(010)-oriented Ti2BO surface (space group Cmcm, #63) by the study of adsorption in HSE06+D4 (starting from r2SCAN's structures) -> energy of adsorption of hydrogen from D4-corrected HSE06 -0.01 eV
(21-31)-oriented Y2OsIr3 surface (space group R-3m, #166) by r²SCAN -> γ_surf 2.16 J m⁻²
PdZrTe2 (space group R-3m) by r²SCAN -> net magnetic moment μ 0.00 μB/atom
As2Se3 (space group C2/m) by r2SCAN+rVV10 -> ΔEf -0.12 eV atom⁻¹; vs experiment: As2Se3 (monoclinic, P21/c): formation enthalpy = -102.5 kJ/mol (298.15 K)